Computed values

copper dialuminide [I4/mcm], isolated 1.12 nm thick (101) slab, 18 atomic layers, Al termination top and bottom, bulk-truncated d_12(Al–Cu) = 0.34 Å by PBEsol on rescaled r²SCAN geometries (remark: partly reconstructed from the ideal cut) -> density of states at the Fermi level 0.353 states/(eV atom)
4H-silicon carbide [P6₃mc], interstitial rhodium atom (Rhᵢ), μ_tot(q = +3) = 0 μB, μ_tot(q = +2) = 1 μB by HSE06 (remark: such energies were too low in their lab check) -> vertical emission energy if radiative (electron capture at charge +3) 2.12 eV, vertical photoionization energy (electron release from charge +2) 2.97 eV, vertical emission energy if radiative (hole capture at charge +2) 0.17 eV, vertical photoionization energy (hole release from charge +3) 1.02 eV
otherwise Cl-covered Si(001)-2×1, reaction GaCl3(g) → GaCl2* + Cl* (dissociative adsorption) at the two atoms of one dimer (bare Si and bare Si), 2.36 nm² cell by transition-state theory on rev-vdW-DF2//r²SCAN+rVV10 (remark: r2SCAN+rVV10 missed its lab check on barriers; the saddle may be that of another motion) -> log10 of the rate constant of crossing the barrier in s⁻¹ (from the adsorbed state, 1000 °C) 11.3
titanium disilicide [Cmcm], nickel dopant on a silicon site (NiSi), Si site, Wyckoff 4c, nearest neighbor Si, d_NN = 2.38 Å by r²SCAN -> relaxation volume (216-site supercell) -0.5 Å³, distance from the defect atom to the nearest Si atom 2.24 Å, displacement of the Ni defect atom from the center of its site 0.09 Å, Bader charge of the Ni defect atom -0.79 e
substitutional Cl at the O site in amorphous InGaZnO₄, average over sites by r²SCAN (remark: a learned potential made the glass; not checked against measurements; some of its traps are shallow in r2SCAN, and may ionise in a larger cell) -> transition level below conduction band (+1/-1) -0.83 eV
pair of neutral F and Zr atoms in vacuum, lowest-energy state found, separate α and β spatial orbitals by scalar-relativistic CCSD(T) (remark: unlike r2SCAN's) -> net number of unpaired spins (1.1 Å apart) 1, net number of unpaired spins (1.2 Å apart) 1, net number of unpaired spins (1.5 Å apart) 1, net number of unpaired spins (1.6 Å apart) 1
rutile TiO2 with 1 Mg for Ti and 1 O vacancy in 8 formula units, lowest arrangement found, (110) film clamped to the lattice of MoO2, space group P1, the ideal rutile cell's axes a ≤ b by PBEsol on r²SCAN+rVV10 geometries (remark: this method missed its lab check; for one orientation of the dopants) -> optical permittivity along a 5.51, optical permittivity along b 5.50, optical permittivity along c 6.60
anatase TiO2 with 3 Ga for Ti and 1 interstitial Ga in 16 formula units, lowest arrangement found, stress-free, space group P1, the ideal anatase cell's axes a ≤ b, single domain at 0 K and fixed strain by GGA-PBEsol (remark: the same calculation in r2SCAN+rVV10 missed its lab check; the cell is polar, so this may be a frozen ferroelectric's response) -> mean static permittivity 46.6, static permittivity along a 52.3, static permittivity along b 60.1, static permittivity along c 27.3
dissociation of C₆H₉N₃O₂ into H⁺ and C₆H₈N₃O₂⁻ in aqueous solution, ligand, in any protonation state: L-histidinate by LC-ωPBE-D3(BJ)/SMD//B3LYP-D4 with no outer waters and a literature proton hydration energy (remark: the same calculation in ωB97M-V/SMD missed its lab check; the method's mean absolute error on like measurements is 3.8 log units) -> pKa at 25 °C 13.6
a-In–Ga–Zn–O with cation ratio In:Ga:Zn = 1:2:1, O atom (bonded to 1 In and 2 Ga; 3.81 Å from the defect) at interstitial H (charge +1; as a hydroxyl; nearest metals Zn at 2.5 Å, Zn at 2.5 Å, Zn at 2.5 Å, Ga at 3.2 Å and Ga at 3.2 Å) by r²SCAN (remark: such values missed their lab check; a learned potential made the glass) -> quadrupole coupling C_Q of ¹⁷O 5.60 MHz, field-gradient asymmetry η 0.62
pristine iridium (111) substrate, N atom (bonded to 2 C and Ta; N-C 1.45 to 1.47 Å, N-Ta 2.06 Å) of intact adsorbed Ta(NMe2)5, surface coverage 0.98 nm⁻² by PBEsol ΔSCF on r²SCAN+rVV10 geometries (remark: its lab check passed, but had no case like this; partly dissociated, with a bond stretched by over 18%) -> core-level N 1s binding energy (from the Fermi level, calibrated to one measured line) 397.94 eV
a-In–Ga–Zn–O with cation ratio In:Ga:Zn = 3:1:2, 13 O atoms (those within 4 Å of the defect) at an O vacancy holding one H (charge +1; as H on metal; the missing O was bonded to 4 In; nearest metals In at 2.1 Å, In at 2.3 Å, In at 2.3 Å, In at 2.5 Å and Ga at 3.5 Å) by r²SCAN (remark: not checked against measurements; a learned potential made the glass; without the cell's charged background, about 0.2 eV higher per unit of positive charge) -> mean initial-state O 1s binding-energy shift (relative to the same atoms without the defect) 0.18 eV
reaction Ru(acac)2(CO)2* → Ru(acac)2(CO)* + CO* on Ru(0001) precovered with 7.5 H per nm², 1.59 nm² cell, acac: acetylacetonate by RPBE//rev-vdW-DF2 -> energy of the transition state less that on the clean surface, both relative to the gas 0.49 eV
rutile SnO2 [P42/mnm], interstitial H, in its lowest form at each charge by HSE06 (remark: not checked against measurements) -> lowest principal value of the elastic dipole (positive if it expands the crystal) (charge +1, Fermi level at the valence band top) -2.8 eV, middle principal value of the elastic dipole (positive if it expands the crystal) (charge +1, Fermi level at the valence band top) 2.9 eV, highest principal value of the elastic dipole (positive if it expands the crystal) (charge +1, Fermi level at the valence band top) 8.1 eV
rhombohedral BTO, copper dopant on a barium site (CuBa) by DD-RSH-CAM (remark: this method missed its lab check) -> highest stable charge 1 e, lowest stable charge -1 e
a-HfO₂ with an OH site density of 6.7 sites/nm², reaction [C5H7O2]* + HfCl4 → Cl* + [C5H7O2]HfCl3* at a full inhibitor layer of acetylacetone (enol) (bound by Hacac + OH* → C5H7O2* + H2O; 3.3 per nm²), supercell area 1.19 nm², p_gas = 10 Pa by transition-state theory on ωB97M-V//r²SCAN+rVV10 (remark: not checked against measurements; from a constrained structure, not a true saddle; one patch of a glass that a learned potential made; the top may be a constrained point on the way into the layer; with estimated vibrations) -> Arrhenius activation energy of the reaction from the adsorbed state (250 °C) 0.09 eV, log10 of the rate constant of the reaction from the adsorbed state in s⁻¹ (250 °C) 12.6, log10 of the forward rate per site in s⁻¹, ignoring the reverse reaction (250 °C) 3.9
SiMe3(NMe2) adsorbed on hydroxylated monoclinic ZrO2(-111), with 4.5 bridging OH per nm², 0.75 intact molecules per nm² by r²SCAN+rVV10 (remark: a bond of the surface opens) -> shortest bond from adsorbate N to surface Zr 2.65 Å, largest change in Si-N bond length on adsorption 0.065 Å, largest change in C-N bond length on adsorption 0.035 Å, largest change in C-H bond length on adsorption -0.011 Å
intermediate (INT) along the aqueous-phase pathway for Si–O bond breaking by F⁻ in the Si(OSiH₃)₃-OH cluster model of SiO₂, 3 further explicit waters, etchant at 1 mol/L, associative path; at this point: adduct by ωB97M-V/SMD//B3LYP-D4 -> Si-O Wiberg bond order (bond to the leaving group) 0.69, intrinsic atomic orbital charge on the central Si 1.89 e, intrinsic atomic orbital charge on the leaving O -0.88 e, Si-F Wiberg bond order (new bond) 0.44
solid Co(C8H12)(C9H7) (C8H12 has SMILES CC1=C(C)C(C)=C1C, C9H7 has SMILES c1cc[c-]2cccc2c1), crystal of discrete molecules, P21, 2 f.u. per primitive cell by rev-vdW-DF2 (remark: this method missed its lab check on differences between like compounds; melting and decomposition are ignored; this method overstates metal-organics' vapor pressures, on average over tenfold; a very soft mode may overstate the entropy and pressure; this functional's sublimation energies depend on the pseudopotentials) -> log10 of the vapor pressure in Pa (25 °C) -0.6, log10 of the vapor pressure in Pa (75 °C) 1.9, log10 of the vapor pressure in Pa (125 °C) 3.7, sublimation temperature at a vapor pressure of 1 Torr 354 K
AlN(10-10), with one NH2 on each top Al and one H on each top N, C atom (in C4H10AlO; bonded to H, O and 2 C) of the adsorbed product of the step N-H* + AlMe2(OiPr) → N-AlMe(OiPr)* + CH4, coverage 1.08 per nm² by r²SCAN ΔSCF on r²SCAN+rVV10 geometries (remark: its lab check passed, but had no case like this; the product may have lower forms) -> core-level C 1s binding energy (from the vacuum level of the adsorbate-free surface, calibrated to one measured line) 290.87 eV
antipolar Pbca phase of ZrO₂ with 6.25% Ce substitution on the cation sublattice, 0% biaxial strain relative to the polar phase's (111) plane, lowest-energy orientation for this phase, one Zr₃₀Ce₂O₆₄ SQS cell by HSE06 on r²SCAN+rVV10 geometries (remark: not checked against measurements) -> highest filled level relative to the polar Pca21 film's (aligned at the anions) -0.11 eV, lowest empty level relative to the polar Pca21 film's (aligned at the anions) 0.02 eV
(1 0 1) platinum silicide surface [Pnma], outer planes as cut: Pt/Pt/Si/Si at depths of 0.0/0.1/0.2/0.9 Å, axes: 5.7 × 3.6 × 6.0 Å by rev-vdW-DF2 (remark: not checked against measurements) -> work function 5.21 eV; vs experiment: PtSi (Pnma): work function = 5.4 eV (approximate mid-value of reported values)
amorphous SiO₂ with a surface OH concentration of 4.1 × 10¹⁴ cm⁻², etch step (*O)3SiF + H2O(g) → (*O)2SiF(OH) + *OH (H2O breaking the Si-O back bond), bonded neighbors of one Si in the initial state: F (1.58 Å), O (1.60 Å), O (1.61 Å), O (1.64 Å), lateral cell area 1.45 nm² by r²SCAN+rVV10 (remark: one patch of a glass that a learned potential made; one site of one small amorphous model; the reference surface relaxed to a lower form; the surface is metastable, as it has a lower form) -> zero-point correction to the activation barrier (from the adsorbed state) -0.04 eV, zero-point correction to the transition-state energy (relative to the separated reactants) 0.07 eV, zero-point correction to the adsorption energy before reaction 0.11 eV, zero-point correction to the reaction energy (from the separated reactants to the product) 0.11 eV
monoclinic (P21/c) Hf0.5Zr0.5O2 with Ge on 6.25% of the cation sites, clamped to the polar phase's (001) plane at 0% biaxial strain, in its own lowest orientation, one quasi-random Hf15Zr15Ge2O64 cell by LDA (remark: not checked against measurements) -> shortest edge of the pseudocubic cell 4.977 Å, middle edge of the pseudocubic cell 5.209 Å, longest edge of the pseudocubic cell 5.214 Å
P substituting for Co at the coincidence interface of Si-terminated CoSi2(111) with β-Si3N4(0001), substituting on the most compressed Co site, one solute atom per 0.49 nm², matched at 4:1 surface cells, rotated by 0°, Si₃N₄ strained by -1.2% and -1.2% by r²SCAN (remark: not checked against measurements; an idealized interface, with no sites tried inside the Si3N4) -> segregation energy from a substitutional site in bulk CoSi2 (negative if bound) 0.32 eV
gas-phase dissociation Mo(O)Et⁺ (rearranged) → MoEt⁺ (rearranged) + O by ωB97M-V//ωB97X-D3(BJ) (remark: not checked against measurements; a ground state's spin is unsure) -> dissociation energy at 0 K 5.51 eV
cubic boron arsenide, interstitial hydrogen atom (Hᵢ), charge state -1, free-carrier scattering neglected, defect concentration 1 × 10²⁰ cm⁻³ by r²SCAN + T-matrix and Boltzmann transport (remark: this method missed its lab check on dopants that give free carriers) -> lattice thermal conductivity at 300 K (with only the defect's force-constant change, as if it had no mass) 197 W/(m K)
gaseous C2H3Cl4Si2 (SMILES Cl[Si]1(Cl)[CH][Si](Cl)(Cl)C1) by ωB97M-V//ωB97X-D3(BJ) (remark: not checked against measurements) -> adiabatic electron affinity 3.27 eV
V_O–N complex near the a-Al₂O₃/a-SiO₂ interface, at a depth of 1.2 Å in amorphous Al₂O₃ from interface 1 by HSE06 (remark: one site in one model; this method missed its lab check) -> isotropic N-14 hyperfine coupling of the atom with the most spin (charge state +2) 28.5 MHz
rock-salt magnesium oxide, phosphorus dopant on an oxygen site (PO), μ_tot(q = +2) = 1 μB, μ_tot(q = +1) = 2 μB by HSE06 + one-dimensional multiphonon theory (remark: one charge is never the lowest (negative U); a lower electronic state was found; one vibration describes it poorly; such values missed their lab check badly, and real capture can be far faster) -> direct multiphonon capture cross-section at 300 K (hole capture at charge +1) 4.7e-17 cm², direct multiphonon capture cross-section at 150 K (hole capture at charge +1) 6.6e-18 cm², direct multiphonon capture cross-section at 450 K (hole capture at charge +1) 1.1e-16 cm², direct multiphonon capture coefficient at 300 K (hole capture at charge +1) 3.6e-10 cm³/s, activation energy of the capture cross-section near 300 K (hole capture at charge +1) 0.06 eV
F-adsorbed Ge(100) (θ = 9.4 F/nm², clean starting surface: p(2×2), buckled dimers), reaction HF(g) → F(surface) + 1/2 H2(g), A = 1.28 nm² per surface cell by RPBE//r²SCAN+rVV10 (remark: r2SCAN+rVV10 missed its lab check on metals; a rebuilt layer, which a real surface needn't reach) -> mean reaction energy (from zero up to this coverage) -0.44 eV
gaseous Ru(NH2)3, name: triamidoruthenium by binary-encounter-Bethe (BEB) theory on Hartree-Fock orbitals with an ωB97M-V threshold (remark: not checked against measurements; Hartree-Fock's electronic state may differ from DFT's) -> total electron-impact ionization cross section at 10 eV 0.208 Å², total electron-impact ionization cross section at 12 eV 0.903 Å², total electron-impact ionization cross section at 15 eV 2.38 Å², total electron-impact ionization cross section at 20 eV 5.12 Å², total electron-impact ionization cross section at 30 eV 9.01 Å², total electron-impact ionization cross section at 50 eV 12.3 Å²